First-principles data

PBEsol+DMFT run on ZrVSn in P4/nmm finished: largest long-lived d-shell local moment in the paramagnetic state = 0.285 Bohr magnetons, largest instantaneous d-electron local moment = 1.945 Bohr magnetons, quasiparticle mass enhancement = 1.276
PBEsol+DMFT run on Ta2VN3 in Amm2 finished: largest long-lived d-shell local moment in the paramagnetic state = 0.000 Bohr magnetons, largest instantaneous d-electron local moment = 1.672 Bohr magnetons, quasiparticle mass enhancement = 1.157
PBEsol+DMFT run on ZrTiSb2 in R-3m finished: largest long-lived d-shell local moment in the paramagnetic state = 0.411 Bohr magnetons, largest instantaneous d-electron local moment = 1.706 Bohr magnetons, quasiparticle mass enhancement = 1.310
PBEsol+DMFT run on Sr2Li2CoO2S2 in I4/mmm, under uniaxial strain of +1.5% in the [001] direction, other dimensions fixed finished: largest long-lived d-shell local moment in the paramagnetic state = 2.803 Bohr magnetons, largest instantaneous d-electron local moment = 2.849 Bohr magnetons
PBEsol+DMFT run on LuNi2B2C in I4/mmm finished: largest long-lived d-shell local moment in the paramagnetic state = 0.037 Bohr magnetons, largest instantaneous d-electron local moment = 1.049 Bohr magnetons, quasiparticle mass enhancement = 1.168
PBEsol+DMFT run on MnPtAg in I4mm finished: largest long-lived d-shell local moment in the paramagnetic state = 3.873 Bohr magnetons, largest instantaneous d-electron local moment = 3.977 Bohr magnetons
PBEsol+DMFT run on AuNi3 in Pm-3m, on the lattice of AuCu3 finished: largest long-lived d-shell local moment in the paramagnetic state = 0.463 Bohr magnetons, largest instantaneous d-electron local moment = 1.036 Bohr magnetons, quasiparticle mass enhancement = 3.113
PBEsol+DMFT run on Ta3TiVN5 in P3m1 finished: largest long-lived d-shell local moment in the paramagnetic state = 0.224 Bohr magnetons, largest instantaneous d-electron local moment = 1.691 Bohr magnetons, quasiparticle mass enhancement = 1.213
PBEsol+DMFT run on CaCo2SiGe in Fmm2 finished: largest long-lived d-shell local moment in the paramagnetic state = 0.096 Bohr magnetons, largest instantaneous d-electron local moment = 1.368 Bohr magnetons, quasiparticle mass enhancement = 1.246
PBEsol+DMFT run on V3C4 in Immm, constrained to the V3B4 lattice finished: largest long-lived d-shell local moment in the paramagnetic state = 0.319 Bohr magnetons, largest instantaneous d-electron local moment = 1.810 Bohr magnetons, quasiparticle mass enhancement = 1.223
PBEsol+DMFT run on Sn4TiS4Se6 in P3m1, at a pressure of 4 GPa finished: largest long-lived d-shell local moment in the paramagnetic state = 0.051 Bohr magnetons, largest instantaneous d-electron local moment = 1.439 Bohr magnetons
PBEsol+DMFT run on Mn4Ru2AlGa5 in I4mm (remark: not the ground state) finished: largest long-lived d-shell local moment in the paramagnetic state = 3.005 Bohr magnetons, largest instantaneous d-electron local moment = 3.284 Bohr magnetons
PBEsol+DMFT run on iron(II) diphosphate in C2/m finished: largest long-lived d-shell local moment in the paramagnetic state = 3.868 Bohr magnetons, largest instantaneous d-electron local moment = 3.885 Bohr magnetons
PBEsol+DMFT run on Rh2GaB2 in I4/mmm finished: largest long-lived d-shell local moment in the paramagnetic state = 0.052 Bohr magnetons, largest instantaneous d-electron local moment = 1.229 Bohr magnetons, quasiparticle mass enhancement = 1.067
PBEsol+DMFT run on ScSbNi2O6 in R3, -1% biaxial strain in the (11-20) plane (remark: not the ground state) finished: largest long-lived d-shell local moment in the paramagnetic state = 1.884 Bohr magnetons, largest instantaneous d-electron local moment = 1.919 Bohr magnetons
PBEsol+DMFT run on Hf3TiCN3 in I4mm finished: largest long-lived d-shell local moment in the paramagnetic state = 0.143 Bohr magnetons, largest instantaneous d-electron local moment = 1.466 Bohr magnetons, quasiparticle mass enhancement = 1.117
PBEsol+DMFT run on Sc3Rh2Pt in P4/mmm finished: largest long-lived d-shell local moment in the paramagnetic state = 0.063 Bohr magnetons, largest instantaneous d-electron local moment = 1.177 Bohr magnetons, quasiparticle mass enhancement = 1.042
PBEsol+DMFT run on Mn2GaC in P63/mmc, on the lattice of Mo2GaC finished: largest long-lived d-shell local moment in the paramagnetic state = 2.319 Bohr magnetons, largest instantaneous d-electron local moment = 2.862 Bohr magnetons
PBEsol+DMFT run on Sc3Co2Ga in P4/mmm, -2.4% uniaxial deformation along [001] finished: largest long-lived d-shell local moment in the paramagnetic state = 0.362 Bohr magnetons, largest instantaneous d-electron local moment = 1.462 Bohr magnetons, quasiparticle mass enhancement = 1.551
PBEsol+DMFT run on Ni3Ag in C2/m finished: largest long-lived d-shell local moment in the paramagnetic state = 0.390 Bohr magnetons, largest instantaneous d-electron local moment = 1.037 Bohr magnetons, quasiparticle mass enhancement = 2.702
PBEsol+DMFT run on Cr2MoRu in R-3m finished: largest long-lived d-shell local moment in the paramagnetic state = 0.568 Bohr magnetons, largest instantaneous d-electron local moment = 2.057 Bohr magnetons, quasiparticle mass enhancement = 1.416
PBEsol+DMFT run on TiIrZnAl in F-43m, -3% uniaxial deformation along [111] finished: largest long-lived d-shell local moment in the paramagnetic state = 0.015 Bohr magnetons, largest instantaneous d-electron local moment = 1.617 Bohr magnetons
PBEsol+DMFT run on Mn4Al3Si in P4/mmm finished: largest long-lived d-shell local moment in the paramagnetic state = 2.046 Bohr magnetons, largest instantaneous d-electron local moment = 2.614 Bohr magnetons
PBEsol+DMFT run on Sr2Cr2OS2F2 in I4/mmm, at a pressure of 12 GPa finished: largest long-lived d-shell local moment in the paramagnetic state = 3.770 Bohr magnetons, largest instantaneous d-electron local moment = 3.853 Bohr magnetons